Computed values

With r2SCAN+rVV10, we obtain for barium dititanate (C2) a ρ of 5.15 g cm⁻³, an E_compound − E_competing phases of 6 meV/atom and an E_coh of 6.74 eV/atom. Experimentally, BaTi2O5 (C2) has a density of 5.2 g/cm³ (monoclinic, single crystal).